Simulation summary

r2SCAN+D3(BJ)-ATM gives Ba3As2O8 (No. 166) (at the lattice parameters of Ba3Ta2O8) a mean electronic relative permittivity of 3.148, a long-wavelength refractive index (mean over directions) of 1.774 and a birefringence (extraordinary less ordinary index) of 0.017.

r²SCAN predicts that Y2BiSbS6 (No. 6) (remark: doubtful) has a mean electronic relative permittivity of 8.681 and a long-wavelength refractive index (mean over directions) of 2.946.

N12 gives MgTiIrIn (No. 216) (remark: doubtful) a mean electronic relative permittivity of 22.47 and a long-wavelength refractive index (mean over directions) of 4.740.

GGA-PBEsol predicts that Sr5AsP7 (No. 8) (remark: doubtful) has a mean electronic relative permittivity of 9.763 and a long-wavelength refractive index (mean over directions) of 3.125.

GGA-PBEsol predicts that SnPtO4 (I41md) (remark: doubtful) has a mean electronic relative permittivity of 7.589 and a long-wavelength refractive index (mean over directions) of 2.755.

r²SCAN gives ordered AuSn0.5Ge0.5Br3 (No. 148) (remark: doubtful: the cell's symmetry or starting geometry may have kept it from a lower structure) a mean electronic relative permittivity of 6.510.

r²SCAN gives HgPbCl6 (No. 148) (remark: doubtful) a mean electronic relative permittivity of 5.303 and a long-wavelength refractive index (mean over directions) of 2.303.

LDA gives Cs2K2OAt2 (No. 139) (remark: doubtful) a mean electronic relative permittivity of 3.454 and a long-wavelength refractive index (mean over directions) of 1.858.

GGA-PBEsol gives ordered In0.5Al0.5P0.75As0.25 (No. 160) (uniaxially strained by -1% along [0001]) (remark: doubtful) a mean electronic relative permittivity of 10.04 and a long-wavelength refractive index (mean over directions) of 3.169.

GGA-PBEsol gives ordered KSbS0.5TeSe0.5 (No. 1) (remark: doubtful) a mean electronic relative permittivity of 9.130 and a long-wavelength refractive index (mean over directions) of 3.022.

r2SCAN+D3(BJ)-ATM predicts that K2HgBr4 (No. 12) has a mean electronic relative permittivity of 3.311 and a long-wavelength refractive index (mean over directions) of 1.819.

GAM predicts that MgInBr3 (No. 221) has a mean electronic relative permittivity of 4.131, a long-wavelength refractive index (mean over directions) of 2.033 and a birefringence (extraordinary less ordinary index) of 0.000.